DFT results

Q: What does r²SCAN+D3(BJ)-ATM give for HfTiSi4 (space group Pmma)?
A: The mean density of states in a window of roughly ±0.4 eV centred on E$_{F}$ is 0.244 states/eV per atom.

Task: estimate the LDA result for the point defect N$_{C}$ (site 2 of 2) in Si$_{4}$C$_{3}$Ge (space group Pmm2, no. 25) (dopant: N, 8.33%) (remark: doubtful: the cells may differ in a second way, such as a distortion that only some of them made, so their differences needn't come from the stated change).
Answer: mean density of states in a window of roughly ±0.4 eV centred on E$_{F}$ 0.093 states/eV per atom

Q: What does WC give for Cs2NaNbOF5 (space group I4mm)?
A: The mean density of states in a window of roughly ±0.4 eV centred on E$_{F}$ is 0.293 states/eV per atom.

Q: What does GGA-PBEsol give for Cu$_{3}$Nb$_{2}$O$_{8}$ (space group P$\bar{1}$, no. 2) (remark: not the ground state; doubtful)?
A: The mean density of states in a window of roughly ±0.4 eV centred on E$_{F}$ is 0.296 states/eV per atom.

Task: estimate the r²SCAN result for a neutral N-on-As antisite (next to 3 Al and 1 In) in InAl2N2As (space group Cm) (36-atom cell).
Answer: mean density of states in a window of roughly ±0.4 eV centred on E$_{F}$ 0.048 states/eV per atom

Task: estimate the HISS result for Al substituting for B in LaCoBN (space group P4/nmm) (1 in 8).
Answer: mean density of states in a window of roughly ±0.4 eV centred on E$_{F}$ 0.081 states/eV per atom

Task: estimate the HSE result for Ca substituting for Sr in Sr3Ni4Sb4 (space group I-42m) (1 in 9).
Answer: mean density of states in a window of roughly ±0.4 eV centred on E$_{F}$ 0.392 states/eV per atom

Task: estimate the HSE result for the neutral point defect Se$_{i}$ in TiSn$_{2}$PtSe$_{8}$ (space group P1, no. 1) (24-atom host supercell).
Answer: mean density of states in a window of roughly ±0.4 eV centred on E$_{F}$ 0.143 states/eV per atom

Q: What does AM05 give for the neutral point defect Ca$_{i}$ in Ca$_{4}$Mg$_{3}$ (space group R$\bar{3}$, no. 148) (28-atom host supercell)?
A: The mean density of states in a window of roughly ±0.4 eV centred on E$_{F}$ is 0.903 states/eV per atom.

Q: What does r²SCAN give for CaCu12 (space group C2/m)?
A: The mean density of states in a window of roughly ±0.4 eV centred on E$_{F}$ is 0.301 states/eV per atom.

Q: What does r²SCAN+SOC give for Zn substituting for Al in YAlC (space group Cmcm) (1 in 12)?
A: The mean density of states in a window of roughly ±0.4 eV centred on E$_{F}$ is 0.127 states/eV per atom.

Task: estimate the r²SCAN result for the neutral point defect N$_{i}$ in Hf$_{4}$IrZn$_{3}$ (space group Pmmm, no. 47) (32-atom host supercell).
Answer: mean density of states in a window of roughly ±0.4 eV centred on E$_{F}$ 0.479 states/eV per atom

Task: estimate the r²SCAN result for the point defect As$_{In}$ in Cu3Au-type Pt$_{3}$In (dopant: As, 25%).
Answer: mean density of states in a window of roughly ±0.4 eV centred on E$_{F}$ 0.551 states/eV per atom

Q: What does rev-vdW-DF2 give for the point defect Ag$_{Si}$ in hexagonal Ti$_{5}$Si$_{3}$ (1 out of 12)?
A: The mean density of states in a window of roughly ±0.4 eV centred on E$_{F}$ is 0.790 states/eV per atom.

Q: What does TASK give for La$_{8}$Ge$_{5}$Bi (space group I$\bar{4}$, no. 82)?
A: The mean density of states in a window of roughly ±0.4 eV centred on E$_{F}$ is 0.547 states/eV per atom.

Q: What does HSE give for NbBC (space group P$\bar{6}$m2, no. 187)?
A: The mean density of states in a window of roughly ±0.4 eV centred on E$_{F}$ is 0.289 states/eV per atom and the frequency of the highest optical mode at Γ in the computed cell is 878.9 cm⁻¹.

Q: What does LDA give for the point defect Pd$_{Ni}$ (11-fold site) in Ni$_{2}$Ge (space group P6$_{3}$/mmc, no. 194) (1 out of 24)?
A: The mean density of states in a window of roughly ±0.4 eV centred on E$_{F}$ is 0.550 states/eV per atom.

Q: What does r²SCAN+D3(BJ) give for Sc substituting for Nb in 2H-NbS2 (space group P63/mmc) (12.5% Sc) (remark: doubtful: the cells may differ in a second way, such as a distortion that only some of them made, so their differences needn't come from the stated change)?
A: The mean density of states in a window of roughly ±0.4 eV centred on E$_{F}$ is 0.513 states/eV per atom.

Task: estimate the TASK result for Co$_{3}$Cu$_{4}$Al (space group P3m1, no. 156).
Answer: mean density of states in a window of roughly ±0.4 eV centred on E$_{F}$ 0.496 states/eV per atom, spin polarisation near the Fermi level -49.13 % and largest local magnetic moment (spin contribution) 1.941 μB

Task: estimate the GGA-PBEsol result for Co$_{2}$Au$_{10}$InSn$_{3}$ (space group Cm, no. 8).
Answer: mean density of states in a window of roughly ±0.4 eV centred on E$_{F}$ 0.618 states/eV per atom, spin polarisation near the Fermi level -41.61 % and largest local magnetic moment (spin contribution) 1.289 μB

Q: What does r²SCAN give for the point defect Au$_{Ag}$ in IrAg$_{2}$Zn$_{8}$ (space group Immm, no. 71) (1 out of 8)?
A: The mean density of states in a window of roughly ±0.4 eV centred on E$_{F}$ is 0.252 states/eV per atom.

Task: estimate the GAM result for MgLa$_{2}$Ir$_{3}$Ge$_{4}$ (space group C222, no. 21).
Answer: mean density of states in a window of roughly ±0.4 eV centred on E$_{F}$ 0.666 states/eV per atom

Task: estimate the GGA-PBEsol result for PtNi$_{5}$Al$_{6}$ (space group P4/mmm, no. 123).
Answer: mean density of states in a window of roughly ±0.4 eV centred on E$_{F}$ 0.417 states/eV per atom

Q: What does HISS give for the point defect Sc$_{Hf}$ in HfCrAl$_{4}$ (space group Pmma, no. 51) (dopant: Sc, 25%)?
A: The mean density of states in a window of roughly ±0.4 eV centred on E$_{F}$ is 0.371 states/eV per atom, the spin polarisation near the Fermi level is -4.64 %, the total spin moment m$_{s}$ of the cell is 12.33 μB and the largest local magnetic moment (spin contribution) is 3.574 μB.